Task: estimate the DD-PBE0 on HSE06 geometries result for Mg on Si's site next to S on C's site in 4H-SiC [P63mc] (4H polytype, charge +1, spin 1/2, on the quasi-cubic site of C and the quasi-cubic site of Si, about C1 symmetry, nucleus: C with 3 Si at 1.81 to 1.84 Å and 1 Mg at 2.03 Å, 3.54 Å from the atom with the most spin).
Answer: ¹³C Fermi contact term a 10.9 MHz, dipolar ¹³C hyperfine coupling constant T (A∥ = a_iso + 2T) 15.0 MHz and net spin within the atom's Voronoi cell 0.146 electrons